{"compound": "bare W(110)", "system": "reaction MoCl5 → MoCl4* + Cl* at a full inhibitor layer of 1-hexene (bound by BuCHCH2 → C6H11* + ½ H2; 3.4 per nm²), less one molecule per cell,, 1.48 nm² cell, gas at 10 Pa", "method": "transition-state theory on optB88-vdW//r2SCAN+rVV10", "remark": "not checked against measurements; an unconfirmed saddle; the inhibitors move aside, over an unknown barrier; with estimated vibrations", "activation energy for reaction out of the adsorbed state from the Arrhenius equation at 400 °C [eV]": 0.05, "log10(k/s⁻¹) from the adsorbed state at 400 °C": 12.8, "log10(k_rev/s⁻¹) at 400 °C": 11.5, "log10 of the one-way (forward) rate per site in s⁻¹ at 400 °C, with no reverse reaction": 4.1}
{"compound": "(0001)-oriented β-Si3N4 surface exposing 6.0 Si-H sites/nm² and 6.0 NH sites/nm²", "system": "reaction Si-H* + BuSH → Si-SBu* + H2 (BuSH = butanethiol), 1.50 nm² cell, gas at 10 Pa", "method": "transition-state theory on rev-vdW-DF2//r2SCAN+rVV10", "remark": "this method missed its lab check on sticking probabilities", "activation energy for reaction out of the adsorbed state from the Arrhenius equation at 250 °C [eV]": 1.93, "log10(k/s⁻¹) from the adsorbed state at 250 °C": -6.9, "log10(k_rev/s⁻¹) at 250 °C": -10.9, "log10 of the reactive sticking coefficient at 250 °C": -19.6}
{"compound": "a-SiO2 with a surface OH coverage of 4.1 per nm²", "system": "reaction O-H* + HfI4 → O-HfI3* + HI at a full inhibitor layer of (dimethylamino)trimethylsilane (bound by SiMe3(NMe2) + H* → SiC3H9* + C2H7N; 2.8 per nm²), 1.45 nm² cell, gas at 10 Pa", "method": "transition-state theory on rev-vdW-DF2//r2SCAN+rVV10", "remark": "not checked against measurements; an unconfirmed saddle; one patch of a glass that a learned potential made; the slab has a lower form; with estimated vibrations", "activation energy for reaction out of the adsorbed state from the Arrhenius equation at 250 °C [eV]": 2.03, "log10(k/s⁻¹) from the adsorbed state at 250 °C": -6.6, "log10(k_rev/s⁻¹) at 250 °C": 9.4, "log10 of the reactive sticking coefficient at 250 °C": -21.8}
{"compound": "a-Al2O3 with a surface OH coverage of 7.2 per nm²", "system": "reaction OH* + EtOH → OEt* + H2O (EtOH = ethanol), 1.11 nm² cell, gas at 10 Pa", "method": "transition-state theory on r2SCAN+rVV10", "remark": "this method missed its lab check on sticking probabilities; one patch of a glass that a learned potential made; the slab has a lower form", "activation energy for reaction out of the adsorbed state from the Arrhenius equation at 250 °C [eV]": 0.85, "log10(ν / s⁻¹) of the reaction out of the adsorbed state at 250 °C": 12.7, "log10(k/s⁻¹) from the adsorbed state at 250 °C": 4.5, "log10(k_rev/s⁻¹) at 250 °C": 10.2, "log10 of the reactive sticking coefficient at 250 °C": -2.6}
{"compound": "bare TiN(100)", "system": "reaction [C4H9S]* + TiCl4 → Cl* + [C4H9S]TiCl3 at a full inhibitor layer of butanethiol (bound by BuSH → C4H9S* + ½ H2; 5.6 per nm²), less one molecule per cell,, 1.78 nm² cell, gas at 10 Pa", "method": "transition-state theory on rev-vdW-DF2//r2SCAN+rVV10", "remark": "not checked against measurements; from a constrained structure, not a true saddle; its electronic state is in doubt; the reference layer relaxed to a lower form; with estimated vibrations", "activation energy for reaction out of the adsorbed state from the Arrhenius equation at 250 °C [eV]": 1.26, "log10(k/s⁻¹) from the adsorbed state at 250 °C": -1.1}
{"compound": "amorphous HfO2 with 6.7 OH per nm²", "system": "reaction [C4H4N]* + HfCp(NMe2)3 → NMe2* + [C4H4N]Hf(C5H5)(NMe2)2 (HfCp(NMe2)3 = (cyclopentadienyl)tris(dimethylamido)hafnium) at a full inhibitor layer of pyrrole (bound by pyrrole + OH* → C4H4N* + H2O; 3.3 per nm²), 1.19 nm² cell, gas at 10 Pa", "method": "transition-state theory on HSE06-D3(BJ)//r2SCAN+rVV10", "remark": "not checked against measurements; an unconfirmed saddle; one patch of a glass that a learned potential made; with estimated vibrations", "activation energy for reaction out of the adsorbed state from the Arrhenius equation at 250 °C [eV]": 1.33, "log10(k/s⁻¹) from the adsorbed state at 250 °C": -3.3, "log10(k_rev/s⁻¹) at 250 °C": -0.1, "log10 of the reactive sticking coefficient at 250 °C": -12.8}
{"compound": "clean (0001) facet of Co", "system": "reaction CoCp2 → Co(C5H5)* + C5H5* (CoCp2 = bis(cyclopentadienyl)cobalt) at a full inhibitor layer of aniline (bound by aniline → C6H6N* + ½ H2; 2.0 per nm²), less one molecule per cell,, 1.47 nm² cell, gas at 10 Pa", "method": "transition-state theory on optB88-vdW//r2SCAN+rVV10", "remark": "not checked against measurements; from a constrained structure, not a true saddle; with estimated vibrations", "activation energy for reaction out of the adsorbed state from the Arrhenius equation at 250 °C [eV]": 0.71, "log10(k/s⁻¹) from the adsorbed state at 250 °C": 4.4, "log10(k_rev/s⁻¹) at 250 °C": -3.9, "log10 of the reactive sticking coefficient at 250 °C": -1.8}
{"compound": "clean (0001) facet of Ru", "system": "reaction Hf(NO3)4 → HfN4O12* (with its ring open) at a full inhibitor layer of acetic acid (bound by AcOH → C2H3O2* + ½ H2; 7.6 per nm²), 1.57 nm² cell, gas at 10 Pa", "method": "transition-state theory on optB88-vdW//r2SCAN+rVV10", "remark": "not checked against measurements; an inhibitor lifts off the surface, over an unknown barrier; includes a rearrangement of the surface; the adsorbed precursor is ionized, so this holds only at about one per cell; the inhibitors move aside, over an unknown barrier; with estimated vibrations", "activation energy for reaction out of the adsorbed state from the Arrhenius equation at 250 °C [eV]": 0.42, "log10(k/s⁻¹) from the adsorbed state at 250 °C": 7.9}
{"compound": "clean (110) facet of Mo", "system": "reaction toluidine → C7H8N* + H* (by C-H scission; toluidine = p-toluidine), 1.12 nm² cell, gas at 10 Pa", "method": "transition-state theory on r2SCAN+rVV10", "remark": "this method missed its lab check on sticking probabilities", "activation energy for reaction out of the adsorbed state from the Arrhenius equation at 250 °C [eV]": 0.34, "log10(ν / s⁻¹) of the reaction out of the adsorbed state at 250 °C": 12.6, "log10(k/s⁻¹) from the adsorbed state at 250 °C": 9.4, "log10(k_rev/s⁻¹) at 250 °C": 0.9, "log10 of the reactive sticking coefficient at 250 °C": 0.0}
{"compound": "H-passivated Si(110) with a single H bonded to every outermost Si atom", "system": "reaction Si-H* + PCl3 → Si-Cl* + PHCl2, 1.25 nm² cell, gas at 10 Pa", "method": "transition-state theory on r2SCAN+rVV10", "remark": "this method missed its lab check on sticking probabilities", "activation energy for reaction out of the adsorbed state from the Arrhenius equation at 250 °C [eV]": 1.89, "log10(ν / s⁻¹) of the reaction out of the adsorbed state at 250 °C": 12.1, "log10(k/s⁻¹) from the adsorbed state at 250 °C": -6.1, "log10(k_rev/s⁻¹) at 250 °C": -11.3, "log10 of the reactive sticking coefficient at 250 °C": -20.1}
{"compound": "hydroxylated m-ZrO2(-111) with 4.5 bridging OH/nm²", "system": "reaction O-[C4H12NSi]* + Hf(NMe2)4 → O-Hf(NMe2)3* + [C4H12NSi]NMe2* (Hf(NMe2)4 = tetrakis(dimethylamido)hafnium) at a full inhibitor layer of bis(dimethylamino)dimethylsilane (bound by SiMe2(NMe2)2 + H* → SiC4H12N* + C2H7N; 2.3 per nm²), 1.33 nm² cell, gas at 10 Pa", "method": "transition-state theory on optB88-vdW//r2SCAN+rVV10", "remark": "not checked against measurements; from a constrained structure, not a true saddle; the reference layer relaxed to a lower form; with estimated vibrations", "activation energy for reaction out of the adsorbed state from the Arrhenius equation at 250 °C [eV]": 3.99, "log10(k/s⁻¹) from the adsorbed state at 250 °C": -31.4, "log10 of the reactive sticking coefficient at 250 °C": -44.2}
{"compound": "clean (111) facet of Pt", "system": "reaction HfCl4 → HfCl3* + Cl* at a full inhibitor layer of acetylacetone (enol) (bound by Hacac → C5H7O2* + ½ H2; 2.4 per nm²), less one molecule per cell,, 1.67 nm² cell, gas at 10 Pa", "method": "transition-state theory on rev-vdW-DF2//r2SCAN+rVV10", "remark": "not checked against measurements; from a constrained structure, not a true saddle; with estimated vibrations", "activation energy for reaction out of the adsorbed state from the Arrhenius equation at 250 °C [eV]": 0.36, "log10(k/s⁻¹) from the adsorbed state at 250 °C": 9.6, "log10(k_rev/s⁻¹) at 250 °C": 12.3, "log10 of the one-way (forward) rate per site in s⁻¹ at 250 °C, with no reverse reaction": 4.1}
{"compound": "clean (111) facet of Cu", "system": "reaction C5H7O2* + H2O → Hacac + OH* at a full inhibitor layer of acetylacetone (enol) (bound by Hacac → C5H7O2* + ½ H2; 2.7 per nm²), 1.48 nm² cell, gas at 10 Pa", "method": "transition-state theory on optB88-vdW//r2SCAN+rVV10", "remark": "r2SCAN+rVV10 missed its lab check on layers' densities and losses; an upper limit; from a constrained structure, not a true saddle; includes a rearrangement of the surface; with estimated vibrations", "activation energy for reaction out of the adsorbed state from the Arrhenius equation at 250 °C [eV]": 0.69, "log10(k/s⁻¹) from the adsorbed state at 250 °C": 9.1}
{"compound": "a-InGaZnO4 with a surface OH coverage of 6.9 per nm²", "system": "reaction [C4H9S]* + Ru(tmm)(CO)3 → [C4H9S]Ru(tmm)(CO)2* + CO (Ru(tmm)(CO)3 = tricarbonyl(trimethylenemethane)ruthenium) at a full inhibitor layer of butanethiol (bound by BuSH + OH* → C4H9S* + H2O; 5.2 per nm²), less one molecule per cell,, 1.16 nm² cell, gas at 10 Pa", "method": "transition-state theory on optB88-vdW//r2SCAN+rVV10", "remark": "not checked against measurements; an unconfirmed saddle; one patch of a glass that a learned potential made; the slab has a lower form; with estimated vibrations", "activation energy for reaction out of the adsorbed state from the Arrhenius equation at 250 °C [eV]": 2.10, "log10(k/s⁻¹) from the adsorbed state at 250 °C": -7.3, "log10(k_rev/s⁻¹) at 250 °C": 9.9, "log10 of the reactive sticking coefficient at 250 °C": -19.8}